Simulation summary

With r²SCAN, we obtain for the Mg-Pd-Ga compound Mg3Pd2Ga4 [C2/m] a worst-axis ρ_0λ of 17.4 ×10⁻¹⁶ Ω m².